{"compound": "As3NiSr2Zn2", "space_group": "P63/mmc", "method": "DFT (r2SCAN)", "Ni local moment [μ_B]": 0.23}
{"compound": "Fe9NbTa2", "space_group": "R-3m", "method": "DFT (r2SCAN)", "average volume per atom [A^3/atom]": 13.1}